tetragonal HfZr₂SiO₈ in I4̄2m | HSE06 | calculated band gap Eg 5.73 eV
tetragonal Ti₆Ga₂C in P4/mmm | optPBE-vdW | calculated band gap Eg 0.00 eV